{"formula": "La2ZnZrO6", "sg": "R-3, rhombohedral", "xc": "PBEsol", "E_form [eV atom⁻¹]": -3.11}
{"formula": "Ti3Mo3Cu7", "sg": "R3m, rhombohedral", "xc": "PBEsol", "E_form [eV atom⁻¹]": 0.04}
{"formula": "HfMo2N3", "sg": "P-3m1, trigonal", "xc": "PBE", "remark": "doubtful: it includes the strain energy of another functional's geometry", "E_form [eV atom⁻¹]": -0.60}
{"formula": "Mo6InAs", "sg": "Pm-3, cubic", "xc": "PBE", "E_form [eV atom⁻¹]": 0.08}
{"formula": "ordered VW0.5Mo0.5S4", "sg": "Pmm2, orthorhombic", "xc": "LDA", "remark": "doubtful: it includes the strain energy of another functional's geometry", "E_form [eV atom⁻¹]": -1.06}
{"formula": "ZnGeSi2N4", "sg": "I-4", "xc": "MACE-MPA-0 (machine-learned potential)", "E_form [eV atom⁻¹]": -0.51}
{"formula": "HfZr2NbO8", "sg": "P2/m, monoclinic", "xc": "rSCAN", "remark": "doubtful: it includes the strain energy of another functional's geometry", "E_form [eV atom⁻¹]": -3.48}
{"formula": "Ba2TiNbO6", "sg": "P4/mmm, tetragonal", "xc": "PBEsol", "E_form [eV atom⁻¹]": -3.11}
{"formula": "Er9Ho3Mn2Bi4", "sg": "Pm", "xc": "PBE", "E_form [eV atom⁻¹]": -0.40}
{"formula": "La2PbTiO6", "sg": "R-3, rhombohedral", "xc": "revTPSS", "remark": "doubtful: it includes the strain energy of another functional's geometry", "E_form [eV atom⁻¹]": -2.80}
{"formula": "Ba3NbTi2O9", "sg": "P4/mmm, tetragonal", "xc": "SevenNet-0 (machine-learned potential)", "E_form [eV atom⁻¹]": -3.03}
{"formula": "ordered Hf0.5Ti0.5NbSi2", "sg": "Pmmm, orthorhombic", "xc": "r²SCAN", "E_form [eV atom⁻¹]": -0.39}
{"formula": "Ge2PbSiN4", "sg": "I-4", "xc": "PBEsol", "E_form [eV atom⁻¹]": -0.01}
{"formula": "Hf2SnS6", "sg": "P-3m1, trigonal", "xc": "PBE+D3(BJ)", "E_form [eV atom⁻¹]": -1.31}
{"formula": "CoV2", "sg": "Fm-3m", "xc": "PBEsol", "E_form [eV atom⁻¹]": 0.37}
{"formula": "PbCdS2", "sg": "Cm, monoclinic", "xc": "rev-vdW-DF2", "E_form [eV atom⁻¹]": -0.50}
{"formula": "Al3PAsSb", "sg": "P3m1, trigonal", "xc": "PBEsol", "E_form [eV atom⁻¹]": -0.32}
{"formula": "PtCu3Al8", "sg": "C222", "xc": "rSCAN", "remark": "doubtful: it includes the strain energy of another functional's geometry", "E_form [eV atom⁻¹]": -0.30}
{"formula": "CCr2", "sg": "P-3m1, trigonal", "xc": "PBEsol", "E_form [eV atom⁻¹]": -0.12}
{"formula": "GeSc2Se2Te2", "sg": "C2", "case": "C2 order", "xc": "AM05", "remark": "doubtful: it includes the strain energy of another functional's geometry", "E_form [eV atom⁻¹]": -1.00}
{"formula": "ordered MoS0.25Se0.75Te", "sg": "P3m1, trigonal", "xc": "PET-OMat-S+D3(BJ) (machine-learned potential)", "E_form [eV atom⁻¹]": -0.49}
{"formula": "PdNi3Ge2Si2", "sg": "Pm", "xc": "LAK", "remark": "doubtful: it includes the strain energy of another functional's geometry", "E_form [eV atom⁻¹]": -0.19}
{"formula": "Fe2Co2Ni3", "sg": "I4mm, tetragonal", "xc": "PET-OMat-S (machine-learned potential)", "E_form [eV atom⁻¹]": -0.01}
{"formula": "Ta2In3", "sg": "P4/m, tetragonal", "xc": "r²SCAN", "E_form [eV atom⁻¹]": 0.20}